With r²SCAN+rVV10, we obtain for one Sn atom on unsupported monolayer 1H-MoS2 with a 21.8° tilt boundary of pentagon-heptagon pairs, Mo-Mo bonded (at its final position after adsorption) a shortest tin–sulfur distance of 2.80 angstrom.